Calculations on the reaction MoCp2Cl2* → Mo(cyclo[CCHCHCHCH])CpCl2* + H* on Mo(110) precovered with 1.7 (Cp) per nm² (slab area 1.75 × 10⁻¹⁴ cm² per cell) with rev-vdW-DF2 (remark: this method missed its lab check on clean surfaces' barriers; an adsorbed state may be short-lived; the barrier may be too low, as DFT didn't follow the whole path) yield an activation barrier from the adsorbed reactant of 0.28 eV. With DD-r²SCAN, we obtain for titanium on the boron site in c-BAs (most favourable atomic arrangement for each defect charge) (remark: not checked against measurements) a relaxation volume (charge +1, Fermi level at the valence band top) of 14.6 Å³, a relaxation volume (charge +1, Fermi level at the conduction band bottom) of 13.6 Å³, a slope of the formation energy with tensile biaxial strain in the (001) plane (charge +1, Fermi level at the valence band top) of -204 meV/%, a slope of the formation energy with tensile strain under uniaxial stress along [110] (charge +1, Fermi level at the valence band top, minimum over orientations) of -174 meV/% and a slope of the formation energy with tensile strain under uniaxial stress along [110] (charge +1, Fermi level at the valence band top, maximum over orientations) of -26 meV/%. With PBEsol, we obtain for the band of the bend of OH bonded to Ga and In (the higher in wavenumber of 2 such; one mode per cell) at the reacting site before the step O-ZrCl3* + H2O → O-ZrCl2(OH)* + HCl (earlier: ZrCl4 binds at O-H and loses Cl as HCl) on amorphous InGaZnO4 with 6.9 OH/nm² (computational cell 1.2 nm² in area) (remark: such values missed their lab check in r2SCAN+rVV10; one small patch, and a learned potential made the glass; other bonds also changed, which the equation doesn't show) a harmonic wavenumber of 1105 cm-1. With B3LYP-D4/C-PCM, we obtain for the third intermediate in the aqueous cleavage of the Si-O bond of Si(NH2)2(OH)-OSiH3 (a cluster model of silicon oxynitride) by two HF (3 further explicit waters, etchant at 1 mol/L, its parts already together, associative path; at this point: adduct) a Si-O distance (bond to the leaving group) of 1.727 Å, a Si-F distance (new bond) of 1.724 Å and an angle between the new bond and the bond to the leaving group of 91 degrees. Calculations on the reaction SiCl4* → SiCl3* + Cl* on Si-terminated NiSi2(111) precovered with 13.0 Si per nm² (1.15 nm² cell) with harmonic transition-state theory on r²SCAN+rVV10//rev-vdW-DF2 (remark: the same calculation in rev-vdW-DF2 missed its lab check on clean surfaces' barriers; the saddle is mainly another motion than the bond's breaking) yield a log10 of the forward rate constant in s⁻¹ (200 °C) of 6.2, a log10 of the forward rate constant in s⁻¹ (300 °C) of 7.2, a log10 of the forward rate constant in s⁻¹ (400 °C) of 8.0 and a log10 of the reaction probability per collision from the gas (300 °C) of -4.8. Calculations on carbon on the oxygen site in cubic SrTiO3 in Pm-3m with r²SCAN with HSE06 band edges (remark: a charge may not be stable; a further charge may be stable) yield a highest stable charge of 6 e. Calculations on the gas-phase reaction Rh(CH3O)F5 + CH3OH → Rh(CH3O)2F4 + HF with PBE0-D3(BJ)//ωB97X-D3(BJ) (remark: the same calculation in ωB97M-V missed its lab check on activation energies; spin-contaminated; a ground state's spin is unsure) yield an activation enthalpy at 298 K (from separated reactants, quartet path) of -3.6 kJ/mol. With PBE0-D3(BJ)/SMD//B3LYP-D4, we obtain for Ge–Ge bond oxidation in GeH2(GeH3)-GeH3 (a germanium cluster model) by Br2 in aqueous solution (3 additional explicit water molecules, 1 M etchant, single-step oxidation) (remark: this method missed its lab check; the change with temperature is unreliable; ωB97M-V's barriers for Ge and SiGe are far above those from measured etch rates) a log10 of the Eyring rate per bond in s⁻¹ (80 °C, 1 mol/L of etchant) of 1.1.